First-principles data

Within r²SCAN+rVV10, (Ba, Zr) co-substituted perovskite SrTiO₃ (6 Ba on Sr sites and 6 Zr on Ti sites per 8 formula units) (quasi-random site occupation (one cell), zero-stress geometry) (remark: not checked against measurements) is found to have a ΔE vs. 0.25 SrTiO₃ (perovskite) + 0.75 BaZrO₃ (perovskite) of 121.1 meV per formula unit.